DFT results

When a single He atom inserted into amorphous Ti37Al27C36 (mean over cells, at the highest saddle of the easiest endless path) is calculated with r2SCAN meta-GGA (remark: a learned potential made the glass), the distance from He to the nearest host atom is 1.92 Å and the coordination number of He is 4.
We ran LAK on r2SCAN geometries on an O atom (bonded to 1 Ga and 3 Zn; 3.89 Å from the defect) at interstitial H (charge -1; as a hydroxyl; nearest metals Zn at 2.4 Å, In at 2.6 Å, Ga at 2.6 Å, Ga at 2.6 Å and Zn at 2.7 Å) in amorphous phase of In-Ga-Zn-O with 1:3:6 cation stoichiometry (remark: such values missed their lab check; a learned potential made the glass; metals trap two of the electrons, and in HSE06 such forms are almost never as stable as charge +1) and found that its ¹⁷O NMR quadrupolar coupling parameter C_Q is -2.29 MHz.
We ran RPBE//r2SCAN+rVV10 on the etch step (*O)3Si(OCH3) + H2O(g) → (*O)3Si(OH) + CH3OH(g) (H2O replacing OCH3) on α-cristobalite SiO2(101) with 4.9 OCH3 per nm² (1.63 nm² cell) (remark: r2SCAN+rVV10 missed its lab check on barriers) and found that its reaction barrier measured from the adsorbed initial state is 1.78 eV, its ΔETS vs. isolated reactants is 1.74 eV and its reverse barrier from the adsorbed products is 1.65 eV.
When an Al atom (bonded to 4 N at 1.80 to 2.00 Å; 1.8 Å from the defect's centre; 1.3 Å into the Al0.25Ga0.75N from the interface at the N face (000-1) of Al0.25Ga0.75N) at an N dangling bond (backed by two Al and one Ga) (charge -1; 0.9 Å into the Al0.25Ga0.75N from the interface at the N face (000-1) of Al0.25Ga0.75N) in a stack of Si3N4 on the polar faces of Al0.25Ga0.75N is calculated with PBEsol ΔSCF on HSE06 geometries (remark: atoms' shifts narrowly missed their lab check; one small model of the interface; the frozen core made Al's shifts 12% off in test molecules), the ΔBE (Al 2p, same atom, with defect minus without) is -0.99 eV, the initial-state part of the defect-induced Al 2p BE shift (same atom, with vs. without the defect) is -0.96 eV and the final-state contribution to the Al 2p core-level shift relative to the same atom without the defect is -0.03 eV.